DFT results

Within DFT-r2SCAN, ordered Na$_{0.5}$Li$_{0.5}$CaSb$_{0.25}$As$_{0.25}$P$_{0.5}$ (space group #6) is found to have a V/N of 26.4 Å^3/atom.

Within PET-OMat-S (machine-learned potential), Ag$_{2}$ZnCl$_{4}$ (space group #121) is found to have an E$_{form}$ of -0.92 eV/atom.

Within SevenNet-0 (machine-learned potential), ZrIrCu (space group #63) (at p = 20 GPa) is found to have a V/N of 15.0 Å^3/atom.

ordered Rb$_{0.5}$K$_{0.5}$NaSe$_{0.75}$S$_{0.25}$ (space group #107) was studied in DFT-PBEsol, where its polycrystalline transverse sound velocity equals 1.953 km/s and its Debye temperature Θ$_{D}$ from the average sound velocity equals 211.8 K.

Within DFT-PBEsol, ordered Cd$_{0.5}$Zn$_{0.5}$SiSb$_{0.5}$P$_{1.5}$ (space group #1) (at p = 4 GPa) is found to have a lowest optical-branch frequency at the BZ center (negative for an imaginary mode) of 56.76 cm-1.

Rh$_{2}$CuSi$_{2}$ (space group #127) was studied in r²SCAN+rVV10, where its near-Fermi-level density of states (DOS, window half-width ≈ 0.2 eV) equals 0.200 states/eV per atom.

Within DFT-PBEsol, ordered La$_{3}$Sn$_{0.5}$Si$_{0.5}$C (space group #225) is found to have a near-Fermi-level density of states (DOS, window half-width ≈ 0.4 eV) of 0.576 states/eV per atom, a G$_{H}$ of 41.39 GPa, an E$_{VRH}$ of 102.8 GPa, a single-crystal elastic constant C11 of 137.5 GPa, a single-crystal elastic constant C12 of 30.65 GPa and a single-crystal elastic constant C44 of 34.85 GPa.

In$_{5}$Si (space group #10) was studied in DFT-HSE06, where its V/N equals 25.0 Å^3/atom.

YSc$_{3}$In$_{2}$N$_{6}$ (space group #156) (biaxially strained by +3% in the (10$\bar{1}$0) plane) was studied in PET-OMat-S (machine-learned potential), where its V/N equals 13.1 Å^3/atom.

NaN3 (space group I4/mcm) was studied in PET-MAD-S 1.6 (machine-learned potential), where its G$_{H}$ equals 16.48 GPa, its E$_{VRH}$ equals 42.15 GPa, its single-crystal elastic constant C11 equals 62.28 GPa, its single-crystal elastic constant C12 equals 48.16 GPa, its single-crystal elastic constant C13 equals 5.19 GPa and its single-crystal elastic constant C33 equals 56.04 GPa.

Within PBE0, monoclinic Ga$_{2}$O$_{3}$ (uniaxially strained by -2% along [010]) is found to have a computed band-gap energy of 4.96 eV. Experiment gives unstrained Ga2O3 (β, C2/m) a band gap of 4.8 eV (298 K).

Within BLYP, Ta2PtAl3 (space group P3m1) is found to have an E$_{form}$ of -0.27 eV/atom.

Zr3Ti2Ag (space group P4/mmm) was studied in DFT-r2SCAN, where its V/N equals 20.2 Å^3/atom.

Mg$_{2}$Zn$_{5}$S$_{5}$Te$_{2}$ (space group #160) was studied in DFT-PBEsol, where its single-crystal elastic constant C33 equals 108.8 GPa, its single-crystal elastic constant C44 equals 20.61 GPa, its Poisson's ratio (Voigt–Reuss–Hill average) equals 0.322, its polycrystalline longitudinal elastic wave velocity v$_{l}$ equals 4.763 km/s, its polycrystalline transverse sound velocity equals 2.441 km/s and its Debye temperature Θ$_{D}$ from the average sound velocity equals 288.0 K.

Ta$_{2}$TiAl$_{9}$ (space group #69) was studied in DFT-PBEsol, where its compression modulus equals 130 GPa.

MgCd3Te4 (space group Pmm2) was studied in DFT-PBEsol (remark: without LO-TO splitting), where its maximum zone-center phonon frequency (no LO-TO splitting) equals 251 cm-1.

Within vdW-DF-C09, ordered Cd$_{0.5}$Hg$_{0.25}$Zn$_{0.25}$S (space group #160) (uniaxially strained by +2% along [1$\bar{1}$00]) is found to have a strain energy per atom of 1.241 meV atom⁻¹ and a longitudinal stress in uniaxial tension (+) or compression (−) of 0.927 GPa.

ordered Sn$_{0.1}$Ge$_{0.3}$Si$_{0.6}$ (space group #119) (uniaxially strained by -3% along [110]) was studied in DFT-HSE06, where its computed smallest direct gap equals 0.776 eV, its strain energy per atom equals 6.991 meV atom⁻¹ and its longitudinal stress in uniaxial tension (+) or compression (−) equals -3.285 GPa.

Within HISS, TaNbW6 (space group P4/mmm) (remark: without LO-TO splitting) is found to have a maximum zone-center phonon frequency (no LO-TO splitting) of 273 cm-1.

Within DFT-r2SCAN, Zn2Si (space group Fm-3m) is found to have a computed band-gap energy of 0.00 eV.

MgPt$_{2}$Al (space group #139) was studied in DFT-r2SCAN, where its electrical resistivity at 300 K equals 4.4 μΩ·cm.

Ni$_{4}$MnGe$_{3}$ (space group #229) was studied in DFT-HSE06 (remark: not the ground state), where its near-Fermi-level density of states (DOS, window half-width ≈ 0.2 eV) equals 0.243 states/eV per atom, its spin polarisation near the Fermi level equals -3.01 % and its highest spin moment of any atom equals 4.209 μB.

RuRh$_{4}$Ti$_{5}$ (space group #123) was studied in SevenNet-0 (machine-learned potential) (remark: doubtful: it relaxed to a cell whose proportions differ from the given one's by over 8%), where its E$_{form}$ equals -0.80 eV/atom.

AuSn$_{2}$Sb (space group #166) (biaxially strained by +3% in the (0001) plane) was studied in DFT-PBEsol, where its near-Fermi-level density of states (DOS, window half-width ≈ 0.2 eV) equals 0.458 states/eV per atom, its Fermi-surface average of v$_{F}$ equals 9.172 10⁵ m/s, its strain energy per atom equals 4.425 meV atom⁻¹ and its average in-plane stress (tensile positive) equals 1.233 GPa.

TiIr (space group #65) was studied in PBEsol+SOC, where its near-Fermi-level density of states (DOS, window half-width ≈ 0.4 eV) equals 0.783 states/eV per atom.

Within DFT-HSE06, LiTiRhPb (space group F-43m) (+1% uniaxial strain along [001], other dimensions held) is found to have a computed smallest direct gap of 1.950 eV.

Within DFT-r2SCAN, WN (space group #221) (biaxially strained by -1% in the (001) plane) is found to have a ρ$_{0λ}$ along c of 11.73 10⁻¹⁶ Ω m², a strain energy per atom of 6.813 meV atom⁻¹ and an average in-plane stress (tensile positive) of -9.806 GPa.

Within MACE-MPA-0 (machine-learned potential), V3HfCN3 (space group I4mm) (remark: without LO-TO splitting) is found to have a maximum zone-center phonon frequency (no LO-TO splitting) of 654 cm-1.

Na2LaBiTeS3 (space group Pm) (+0.5% uniaxial strain along [001]) was studied in DFT-PBEsol (remark: without LO-TO splitting), where its maximum zone-center phonon frequency (no LO-TO splitting) equals 243 cm-1.

TaV$_{2}$SiC$_{4}$ (space group #156) (biaxially strained by +2% in the (10$\bar{1}$0) plane) was studied in DFT-PBEsol, where its V/N equals 11.9 Å^3/atom.

NO$_{2}$ (space group #2) (at p = 4 GPa) was studied in sX-LDA, where its computed smallest direct gap equals 3.865 eV.

Within DFT-PBEsol, TiTaAl$_{6}$ (space group #12) is found to have a near-Fermi-level density of states (DOS, window half-width ≈ 0.2 eV) of 0.314 states/eV per atom, a G$_{H}$ of 101.4 GPa, an E$_{VRH}$ of 239.4 GPa, a Poisson's ratio (Voigt–Reuss–Hill average) of 0.181, a polycrystalline longitudinal elastic wave velocity v$_{l}$ of 7.068 km/s and a polycrystalline transverse sound velocity of 4.412 km/s.